rev-vdW-DF2 gives AbA-BcB-AbA-CaC-AcA-stacked 5-layer WS2 (site order: bottom to top, uppercase = anion) (remark: not checked against measurements) a calculated band gap of 1.0 eV.
HSE06 on r2SCAN geometries gives a Ga atom (bonded to 4 O at 1.81 to 1.89 Å) in InGaZnO4 (amorphous, low density, 4.75 g/cm³) (pristine, quenched model 1) (remark: such values missed their lab check; a learned potential made the glass) a ⁷¹Ga quadrupolar coupling constant C_Q of -15.7 MHz.
r2SCAN+rVV10 predicts that C_B–V_N complex in free-standing monolayer h-BN (remark: such values missed their lab check) has a (+2/+1) thermodynamic transition level above the valence band edge of -1.16 eV, an ε(+2/+1) − E_vac of -7.20 eV, a (+1/0) thermodynamic transition level above the valence band edge of 1.22 eV, an ε(+1/0) − E_vac of -4.82 eV, a (0/-1) thermodynamic transition level above the valence band edge of 4.61 eV and an ε(0/-1) − E_vac of -1.43 eV.
HSE06 ΔSCF on r2SCAN+rVV10 geometries gives a Si atom (bonded to 4 O, and to O of the surface) of intact adsorbed Si(OEt)4 on amorphous HfO2 surface at a coverage of 6.7 OH per nm² (adsorbed at a surface density of 0.84 × 10¹⁴ per cm²) (remark: its lab check passed, but had no case like this; one small patch, and a learned potential made the glass; a bond of the surface opens) a BE(Si 2p3/2) relative to E_vac of the surface prior to adsorption (single-line experimental calibration) of 107.68 eV.
a collision-limit estimate on ωB97M(2)//PBE0-D3(BJ) predicts that the gas-phase reaction ZnMe(OEt) → Zn(OEt) + Me (remark: not checked against measurements) has a common logarithm of an upper bound on the high-pressure-limit rate constant in s⁻¹ at 200 °C of -17.8, a common logarithm of an upper bound on the high-pressure-limit rate constant in s⁻¹ at 300 °C of -11.6 and a common logarithm of an upper bound on the high-pressure-limit rate constant in s⁻¹ at 400 °C of -7.2.
LAK on r2SCAN geometries gives a Zn atom (bonded to 4 O; 3.35 Å from the defect) at interstitial H (charge +1; as a hydroxyl; nearest metals Zn at 2.5 Å, Zn at 2.6 Å, In at 2.8 Å, Zn at 2.8 Å and Zn at 2.9 Å) in amorphous multicomponent oxide with In, Ga and Zn cations in a mole ratio of 1:1:2 (remark: such values missed their lab check; a learned potential made the glass) a C_Q (e²qQ/h) of ⁶⁷Zn of 26.7 MHz.
RPBE + Boltzmann transport gives C15 Mo2Zr (remark: the same calculation in r2SCAN missed its lab check) a carrier mean free path of the electrons at 295 K, as the ρλ product over the electron-phonon resistivity of 8.93 nm and a current-weighted electron mean free path at 295 K of 9.74 nm.
HISS predicts that vacant O site near the junction of Si4O5N2 with the (001) surface of Si (4.7 Å into the a-Si4O5N2 layer from interface 1, bonded to 2 Si, E_F at E_V(Si), reference: O2 molecules) (remark: one site in one model; not checked against measurements) has a defect formation energy in charge state 0 of 6.81 eV.